Calculated properties

* K$_2$HfTe$_3$ in No. 12: r²SCAN+rVV10 cell volume per atom 34.4 Å^3/atom
* PZT 75/25 in No. 6: r²SCAN+rVV10 cell volume per atom 14.0 Å^3/atom
* Ti$_3$PtC$_2$ in No. 194: DFT-r2SCAN elastic shear modulus 98 GPa, E 256 GPa
* LaPt in Cmcm: DFT-r2SCAN cell volume per atom 25.3 Å^3/atom
* (10$\bar{1}$) titanium dioxide surface in No. 11: DFT-r2SCAN surface energy σ 0.50 J m-2; vs measured: TiO2 (rutile, P42/mnm): mean surface energy = 2.2 J/m² (calorimetry)
* Ge in P2/m: r²SCAN+rVV10 density 5.30 g/cm3, decomposition energy ΔE$_d$ (compound minus competing phases) 48 meV atom⁻¹, cohesive energy per atom 4.01 eV per atom, density of states at the Fermi energy 0.05 per eV per atom; vs measured: Ge (Fd-3m): cohesive energy = 3.87 eV per atom; Ge (diamond type, Fd-3m): density = 5.35 g/cm³
* Tl$_2$Zr$_6$N$_5$ in No. 166: DFT-r2SCAN formation enthalpy -1.44 eV per atom
* CsAg$_7$Bi$_8$F$_{32}$ in No. 71: r²SCAN0 density 7.07 g/cm3, decomposition energy ΔE$_d$ (compound minus competing phases) 35 meV atom⁻¹
* TiNbMo in No. 156: DFT-r2SCAN formation enthalpy -0.08 eV per atom
* (001) Zr$_2$Se$_3$ surface in No. 12: DFT-r2SCAN work function 3.35 eV
* MoPt3 in C2/m: DFT-r2SCAN B$_0$ 288 GPa
* Y$_2$C$_2$Te in No. 62: r²SCAN+rVV10 magnetic moment 0.00 μB per atom
* La$_2$MgTeSe$_3$ in No. 62, substitutional Ca on the La site (Ca$_{\mathrm{La}}$): r²SCAN, against HSE06's band edges donor level below the CBM 2.32 eV, acceptor energy level E$_A$ measured from the top of the valence band 0.43 eV, deepest defect energy level (above the VBM or below the CBM, whichever is closer) 0.43 eV, peak emission energy E$_{em}$ of the defect 1.85 eV, classical carrier capture barrier ΔE$_b$ 1.87 eV
* Y$_2$Mg$_2$Ru in No. 139: DFT-r2SCAN B$_0$ 55 GPa
* Co4NiGe in C2/m: DFT-r2SCAN magnetic moment 1.26 μB per atom
* Ca4Al6O12(O2) in Fmm2, (111) surface: DFT-r2SCAN (remark: perhaps lowered by a distortion) surface energy σ 1.46 J m-2
* Tm$_4$MgC$_2$S$_2$Br$_2$ in No. 164: r²SCAN+rVV10 density 7.23 g/cm3, decomposition energy ΔE$_d$ (compound minus competing phases) 34 meV atom⁻¹
* Ga$_4$SnSb$_2$Se in No. 121: DFT-HSE06 calculated band gap 0.67 eV
* Sc$_7$AlN$_8$ in No. 166: DFT-HSE06 calculated band gap 1.03 eV
* Hf4Sn2N3 in R-3m: DFT-r2SCAN formation enthalpy -1.27 eV per atom
* InHf2GeTe2 in P63/mmc: DFT-r2SCAN density 8.56 g/cm3, decomposition energy ΔE$_d$ (compound minus competing phases) 47 meV atom⁻¹, cohesive energy per atom 4.62 eV per atom, density of states at the Fermi energy 0.29 per eV per atom
* MgZn$_3$O$_4$ in No. 26: the study of doping limits (r²SCAN+rVV10, against HSE06's band edges) lowest Fermi level attainable by p-type doping, referenced to the VBM -0.05 eV, n-type Fermi-level pinning position below the conduction band edge -1.51 eV
* β-NaFeO2-type magnesium tin nitride: r²SCAN+rVV10 magnetic moment 0.00 μB per atom
* (100) chromium molybdate surface in No. 60, slab: large: the study of adsorption in HSE06 (starting from r²SCAN's structures) E$_{ads}$ of OH (HSE06) 1.25 eV